Computed values

r²SCAN run on Yb4Rh7P6 (Im-3m) finished: atomic volume = 15.7 Å3/atom
r²SCAN run on PdBeSi₃ (P3m1) finished: magnetic moment per atom = 0.00 Bohr magnetons per atom
r²SCAN run on indium monosulfide (Pnnm) finished: volumetric mass density = 4.91 g/cm^3, energy above the convex hull of competing phases = -37 meV/atom, E_coh = 3.38 eV atom⁻¹ [measured: density = 5.2 g/cm³ (orthorhombic, 298 K)]
r²SCAN+rVV10 run on Rb₂KZn₂F₇ (I4/mmm) finished: static k value = 6.7
r²SCAN run on PrW₄C₄ (I4/m) finished: energy above the convex hull of competing phases = 62 meV/atom, DOS at E_F = 0.47 per eV per atom
r²SCAN+rVV10 run on Na₂AgRe₃O₁₂ (C2/c) finished: atomic volume = 13.4 Å3/atom
r²SCAN with the coupling to phonons run on Pt₂CuB (Cmcm) finished: r2SCAN Sommerfeld coefficient = 2.99 mJ/(mol K²)
r²SCAN run on CdHSeF (P6cc) finished: ΔE_f = -1.13 eV atom⁻¹